compound	symmetry	system	theory	calculated VBM–CBM gap [eV]
Y$_{2}$SbTe	P4/mmm, #123	(110) surface plane, 18.3 Å thick film	r2SCAN+SOC	0.00
Ba2HgAsSb	P21/m	(100) surface, 15.3 Å film	DFT (PBEsol)	0.21
Mg$_{2}$PdBi	P4/mmm, #123	(110) surface plane, 7.0 Å thick film	HSE06 hybrid DFT	0.00
WMo$_{2}$S$_{6}$	Cm, #8	two-dimensional crystal, N = 2 layers	r2SCAN+D3(BJ)	1.21